First-principles data

Q: What does HSE06 give for a nitrogen dangling bond with two Ga neighbours and one Al neighbour plus an added H atom, near the interface of Si3N4 grown on the polar faces of Al0.25Ga0.75N (at a depth of 1.1 Å in Al0.25Ga0.75N, measured from interface 2 between its N face (000-1) and Si3N4) (remark: one site in one model; a lower structure may be missing; not checked against measurements)?
A: The binding energy (positive if bound) relative to a free H atom (charge 0 before and after) is 4.88 eV, the binding energy (positive if bound) relative to a free H atom (Fermi level at the VBM of Al0.25Ga0.75N) is 4.88 eV, the binding energy (positive if bound) relative to a free H atom (Fermi level at mid-gap of Al0.25Ga0.75N) is 4.54 eV and the binding energy (positive if bound) relative to a free H atom (Fermi level at the CBM of Al0.25Ga0.75N) is 2.68 eV.

Q: What does HSE06 give for P on Si's site with added H near the interface of nitrided SiO2 on the polar faces of 4H-SiC (d = 5.8 Å into 4H-SiC, interface 1, 4H-SiC (0001) (Si face)/nitrided SiO2) (remark: one site in one model; the passivant doesn't stay bonded at the defect; not checked against measurements)?
A: The binding energy (positive if bound) relative to a free H atom (Fermi level at the VBM of 4H-SiC) is 1.29 eV.